Formula & System & Theory & Remark & (+3/+2) charge transition level above the VBM of amorphous Si3N4 [eV] & (+2/+1) charge transition level above the VBM of amorphous Si3N4 [eV] \\
\hline
N vacancy near the interface of SiO2 on Si3N4 (model 2) & 4.9 Å deep in the a-Si3N4 layer measured from interface 2, bonded to 3 Si & HISS & one site in one model; a metastable level in HSE06; the carrier is trapped on other atoms nearby; its rebonding leaves an atom further out short of a bond; the same calculation in HSE06 missed its lab check & 2.12 & 1.32 \\